Computed values

* CuRbSe [P4/nmm]: r2SCAN+rVV10 mass density 5.24 g cm⁻³, decomposition energy (negative if stable) 99 meV/atom, cohesive energy E_c 3.25 eV per atom
* Cl6Cs2TlY [Fm-3m]: HSE06 computed direct gap E_g^dir 5.01 eV
* Li2S (lithium sulfide) [Pnma]: r2SCAN, of the electrons alone, at long wavelengths refractive index 2.023, optical anisotropy Δn 0.019
* C2CaNa [Imm2]: linear response in PBEsol EPC constant λ 0.25
* Ba3Ti2GeO9 [Cm]: r2SCAN mass density 6.40 g cm⁻³, decomposition energy (negative if stable) 48 meV/atom, cohesive energy E_c 6.05 eV per atom
* Ga2In2P2Rb [Immm]: PBEsol ΔH_f -0.2 eV per atom
* Hf3Pt3ZnSb2 [Imm2]: HSE06 V/N 21 Å3/atom
* BiCY2 [P6_3/mmc]: r2SCAN ΔH_f -0.7 eV per atom
* TeF4 (tellurium tetrafluoride) [P2_12_12_1]: r2SCAN highest Γ-point phonon frequency without LO–TO splitting 673 cm-1, position of the strongest Raman peak between 120 and 400 cm⁻¹ 202 cm-1, Raman efficiency of the most intense line between 120 and 400 cm⁻¹ 19.6 10⁻⁹ per cm and steradian, combined scattering efficiency of all Raman peaks from 120 to 400 cm⁻¹ (longitudinal optical phonons omitted) 80.4 10⁻⁹ per cm and steradian, area of the most intense Raman band in the 120–400 cm⁻¹ range as a percentage of the full-spectrum area 3 %
* 3R-molybdenum diselenide: r2SCAN+rVV10 frequency of the lowest-lying optical mode 170 cm-1, highest optical phonon frequency for q → 0 including the nonanalytic term 354 cm-1
* AsRuV [P-62m]: r2SCAN ΔH_f -0.4 eV per atom
* CrH3K [Pm-3m]: r2SCAN+rVV10 total magnetic moment per atom 0.8 μB/atom